gaseous TaCl4(OtBu)⁺, doublet, cation of: (tert-butoxo)tetrachlorotantalum | ωB97X-D3(BJ) | highest Hirshfeld atomic spin density on any Cl atom 0.50 | Hirshfeld-integrated spin density ρ_s on the tert-butoxide group 0.00
gaseous WCl3(OH)⁻, quartet, anion of: trichloro(hydroxo)tungsten | ωB97X-D3(BJ) | highest Hirshfeld atomic spin density on any Cl atom 0.14 | unpaired spin population on the hydroxyl ligand from Hirshfeld analysis 0.08
gaseous MoCl3(OiPr)⁻, quartet, anion of: trichloro(isopropoxo)molybdenum | ωB97X-D3(BJ) | highest Hirshfeld atomic spin density on any Cl atom 0.14 | Hirshfeld spin population (N_α − N_β) of the iPrO moiety 0.12
gaseous IrCl3(NH2)⁻, triplet, anion of: amidotrichloroiridium | ωB97X-D3(BJ) (remark: a ground state's spin is unsure) | highest Hirshfeld atomic spin density on any Cl atom 0.10 | Hirshfeld spin population of the amido group 0.31
gaseous SiCl3(NHtBu)⁻, doublet, anion of: (tert-butylamino)trichlorosilane | ωB97X-D3(BJ) | highest Hirshfeld atomic spin density on any Cl atom 0.18 | Hirshfeld spin population on the tert-butylamido ligand 0.04
gaseous MoCl5(OMe2), name: pentachloro(dimethyl ether)molybdenum | ωB97X-D3(BJ) | highest Hirshfeld atomic spin density on any Cl atom 0.07 | Hirshfeld spin population on the dimethyl ether ligand 0.01
gaseous NbCl5(OH2)⁺, doublet, cation of: aquapentachloroniobium | ωB97X-D3(BJ) | highest Hirshfeld atomic spin density on any Cl atom 0.53 | Hirshfeld spin population on the aqua ligand 0.0
gaseous SiCl2(NHtBu), name: (tert-butylamido)dichlorosilicon | ωB97X-D3(BJ) | highest Hirshfeld atomic spin density on any Cl atom 0.13 | Hirshfeld spin population on the tert-butylamido ligand 0.13